[r2SCAN+rVV10] α-cristobalite SiO2(101) surface with 4.9 single silanol groups per nm², band of the antisymmetric Si-C stretch of CH3 bonded to Si (mixed with the motion of the slab's own bonds; rock of CH3 bonded to Si; 2 modes per cell) at the reacting site before the step O-SiMe3* + ZrCl4 → O-ZrCl3* + SiMe3Cl (earlier: SiMe3(NMe2) binds at O-H and loses NMe2 as HNMe2), simulation cell of 1.6 nm² (remark: not checked against measurements; less sure, as it couples to atoms that were held): absolute IR intensity A per cell (E-field perpendicular to the surface) = 0.4 km/mol